First-principles data

[optB88-vdW//rev-vdW-DF2] surface dissociation step CH₃C(C)CH₃* + * → CH₃C(C)CH₂* + H* on Al/Ni-terminated NiAl(110) (remark: not checked against measurements): reaction energy with each species adsorbed separately = 0.53 eV
[rev-vdW-DF2] the reaction AlCl* → Al* + Cl* on Mo(111) (remark: this method puts whole depositions too far uphill): reaction energy with each species adsorbed separately = -0.36 eV
[r2SCAN+rVV10] a-SiO₂ with a surface OH coverage of 4.1 per nm², reaction [CH3O3S]* + Ru(EtCp)2 → EtCp* + [CH3O3S]Ru(EtCp) (Ru(EtCp)2 = bis(ethylcyclopentadienyl)ruthenium) at a full inhibitor layer of methanesulfonic acid (bound by MeSO3H + OH* → CH3SO3* + H2O; 3.4 per nm²), less one molecule per cell,, 1.45 nm² cell (remark: not checked against measurements; one patch of a glass that a learned potential made; the slab has a lower form): reaction energy to the adsorbed products, relative to the separated reactants = 2.10 eV, reaction energy to the fully separated products, referenced to the separated reactants = 2.77 eV
[r2SCAN+rVV10] Cu₂O(100) surface bearing 5.6 bridging OH groups per nm², representing the native oxide of copper, reaction butanal → C4H7O* + H* (as an enolate), 1.43 nm² cell (remark: not checked against measurements): reaction energy before product desorption, relative to the separated reactants, with the surface annealed = -0.48 eV
[rev-vdW-DF2//r2SCAN+rVV10] bare W(110), reaction C4H10N* → C4H9* + HN* at a full inhibitor layer of butylamine (bound by BuNH2 → C4H10N* + ½ H2; 6.1 per nm²), 1.48 nm² cell (remark: r2SCAN+rVV10 missed its lab check on layers' densities and losses; the products may lie far above their lowest places): energy of reaction to the adsorbed products = -0.24 eV
[HSE06-D3(BJ)//r2SCAN+rVV10] β-Si3N4(0001) with 6.0 NH2 and 6.0 NH per nm², reaction N-SiH2(NEt2)* + N → N-SiH(NEt2)* + NH (hydrogen abstraction by a radical; following N-H* + SiH2(NEt2)2 → N-SiH2(NEt2)* + HNEt2; the grafted Si is bonded to one NH of the surface), 1.50 nm² cell (remark: not checked against measurements): E_rxn (non-interacting reactants to non-interacting products) = 0.25 eV, reaction energy from isolated reactants to adsorbed products (before desorption) = -0.08 eV, desorption energy of the gas-phase product = 0.33 eV
[r2SCAN+rVV10//rev-vdW-DF2] SiCl₂N(CH₃)₂* dissociation to SiClN(CH₃)₂* + Cl* on Si-terminated RhSi(011), a MnP-type structure indexed with b < a < c (remark: not checked against measurements): reaction energy with each species adsorbed separately = -0.36 eV
[RPBE//rev-vdW-DF2] breakdown of CCHCHCHCC already adsorbed on iridium (111) into CCHCHCHC* and adsorbed C (remark: not checked against measurements): reaction energy with each species adsorbed separately = -0.23 eV
[optB88-vdW//r2SCAN+rVV10] amorphous Al2O3 with 7.2 OH per nm², reaction OH* + HCOOH → O2CH* + H2O, 1.11 nm² cell (remark: not checked against measurements; one patch of a glass that a learned potential made; the slab has a lower form): reaction energy to the adsorbed products, relative to the separated reactants = -1.22 eV
[optB88-vdW//rev-vdW-DF2] F atom transfer from adsorbed Al(CH₃)₂F to the Al-terminated Al₃Ti(110) surface, leaving Al(CH₃)₂* (remark: this method puts whole depositions too far uphill): reaction energy with each species adsorbed separately = 0.39 eV
[r2SCAN+rVV10//rev-vdW-DF2] the reaction Ru(dmpd)2* → Ru(dmpd)* + dmpd* on Ru(0001), dmpd: 2,4-dimethylpentadienyl (remark: this method puts whole depositions too far uphill): reaction energy with each species adsorbed separately = -3.75 eV
[RPBE//rev-vdW-DF2] on Rh(111), the step Rh(cyclo-CH₂CHCHCHCHCH)(a) → Rh(a) + cyclo-CH₂CHCHCHCHCH(a) (remark: this method puts whole depositions too far uphill): reaction energy with each species adsorbed separately = 0.10 eV
[r2SCAN+rVV10] GaSb(110) surface without adsorbates, reaction Te (adatom) + Sb (top layer) → Te (top layer) + Sb (adatom) (an adatom's exchange into the top layer), 1.58 nm² cell (remark: not checked against measurements): reaction energy ΔE = 0.13 eV
[r2SCAN+rVV10//rev-vdW-DF2] Al(CH₃)Br₂* dissociation into AlBr₂* and CH₃* on the Al/Sc-terminated Al₃Sc(111) surface (remark: this method puts whole depositions too far uphill): reaction energy with each species adsorbed separately = 0.28 eV
[RPBE//rev-vdW-DF2] reaction of surface-bound MoO(NH₂)Cl₂ with one hydrogen adatom that leaves MoO(NH₂)Cl and HCl adsorbed on the Mo/N-terminated (001) face of beta-phase Mo₂N (remark: this method puts whole depositions too far uphill): reaction energy with each species adsorbed separately = 2.09 eV
[RPBE//rev-vdW-DF2] surface dissociation step CH₃CHCHC(CH₃)O* + * → CH₃CCHC(CH₃)O* + H* on Al/Ir-terminated IrAl(110) (remark: not checked against measurements): reaction energy with each species adsorbed separately = -0.14 eV
[r2SCAN+rVV10//rev-vdW-DF2] decomposition of surface-bound Ti(CH₃)Cl₂ to surface-bound TiCl₂ and CH₃ on silicon-terminated C54-TiSi₂(111) (remark: this method puts whole depositions too far uphill; a pose that displaces a surface atom is lower): reaction energy with each species adsorbed separately = -0.56 eV
[RPBE//r2SCAN+rVV10] hydroxylated monoclinic ZrO2(001), with 7.5 bridging OH per nm², reaction O-H* + O-Hf(NMe2)3* → (O)2Hf(NMe2)2* + HNMe2 (later ligand exchange; following O-H* + Hf(NMe2)4 → O-Hf(NMe2)3* + HNMe2; the grafted Hf is bonded to two O and one OH of the surface), 1.07 nm² cell (remark: not checked against measurements; other bonds change too): reaction energy including product desorption = -0.69 eV, pre-desorption reaction energy (to adsorbed products) = -0.47 eV, desorption energy of the gaseous product = -0.22 eV
[RPBE//r2SCAN+rVV10] TiN(111), with a full layer of NH in the places of the next N, reaction N-H* + N-TiCl3* → (N)2TiCl2* + HCl (later ligand exchange; following N-H* + TiCl4 → N-TiCl3* + HCl; the grafted Ti is bonded to one N and two NH of the surface), 0.93 nm² cell (remark: not checked against measurements): reaction energy including product desorption = 0.23 eV, pre-desorption reaction energy (to adsorbed products) = 0.42 eV, desorption energy of the gaseous product = -0.19 eV
[PBE0-D3(BJ) on r2SCAN+rVV10 geometries] organosilicate glass (SiCOH) with CH3/Si = 1/3 (Si₃₀C₁₀O₅₅H₃₀ model), reaction Si-CH3 + H2O → Si-OH + CH4 of one molecule with one Si-CH3 bond, at one 1.83 Å bond picked as typical, with the attacked Si bonded to O at 1.61, O at 1.63, O at 1.65 and C at 1.83 Å, and the leaving C to 3 H and 1 Si at angles of 110°, 111° and 112° to the bond (remark: the same calculation in r2SCAN+rVV10 missed its lab check on reaction energies; the glass is a bond-switching model): net reaction energy (zero at infinitely separated molecule and glass, byproduct evolved as free gas, exothermic negative) = -0.98 eV
[r2SCAN+rVV10//rev-vdW-DF2] CH₃NH(ads) → CH₃N(ads) + H(ads) on Ni-terminated δ-Ni₂Si(100) (axes b < a < c) (remark: not checked against measurements): reaction energy with each species adsorbed separately = 0.53 eV
[r2SCAN+rVV10//rev-vdW-DF2] reaction SiClI3* → SiClI2* + I* on Si-terminated ZrSi2(021) (axes c < a < b) (remark: not checked against measurements): reaction energy with each species adsorbed separately = -2.11 eV
[RPBE//rev-vdW-DF2] H atom transfer from adsorbed CNH to the Si-terminated Mo₃Si(110) surface, leaving CN* (remark: not checked against measurements): reaction energy with each species adsorbed separately = 0.63 eV
[optB88-vdW//rev-vdW-DF2] the reaction CH3OH* → CH2OH* + H* on Ni(111) (remark: not checked against measurements): reaction energy with each species adsorbed separately = 0.19 eV
[rev-vdW-DF2] dissociation of adsorbed SiH₂Cl₂ into adsorbed SiH₂Cl and Cl on Cu(111) (remark: not checked against measurements): reaction energy with each species adsorbed separately = -0.44 eV
[r2SCAN+rVV10] amorphous HfO2 with 6.7 OH per nm², reaction O-H* + HfCl4 → O-HfCl3* + HCl at a full inhibitor layer of butanethiol (bound by BuSH + OH* → C4H9S* + H2O; 3.3 per nm²), less one molecule per cell,, 1.19 nm² cell (remark: not checked against measurements; one patch of a glass that a learned potential made): reaction energy to the adsorbed products, relative to the separated reactants = -1.22 eV
[rev-vdW-DF2] reaction SiH3N(C(CH3)(NCH3))(CH3)* → Me-amd* + SiH3* on Sc/Si-terminated ScSi(010) (axes c < a < b), Me-amd: N,N'-dimethylacetamidinate (remark: not checked against measurements; the program warned about an electronic state): reaction energy with each species adsorbed separately = -0.88 eV
[RPBE//rev-vdW-DF2] NiSi(010) surface step SiH₃(ad) → SiH₂(ad) + H(ad) (Ni/Si-terminated, cell edges b < a < c) (remark: not checked against measurements; a pose with a barely broken bond is lower): reaction energy with each species adsorbed separately = -0.66 eV
[rev-vdW-DF2] reaction Si3H8* + Cl* → SiH3SiH2SiH2* + HCl* on Mo/Si-terminated tetragonal MoSi2(110) (remark: not checked against measurements; an adsorbate has partly split; a bond is so stretched that an adsorbate may be little more than its pieces): reaction energy with each species adsorbed separately = 1.03 eV
[RPBE//rev-vdW-DF2] surface reaction IrF(ads) + H(ads) → Ir(ads) + HF(ads) on Si-terminated IrSi(011) (b < a < c setting) (remark: this method puts whole depositions too far uphill): reaction energy with each species adsorbed separately = 0.54 eV
[optB88-vdW//rev-vdW-DF2] CHOH(ads) → CH(ads) + OH(ads) on CoSi₂(111) with Si termination (remark: not checked against measurements): reaction energy with each species adsorbed separately = -0.39 eV
[RPBE//rev-vdW-DF2] reaction RuCp2* → Ru(Cp)* + (Cp)* on Al-terminated RuAl(100) (remark: this method puts whole depositions too far uphill): reaction energy with each species adsorbed separately = -1.48 eV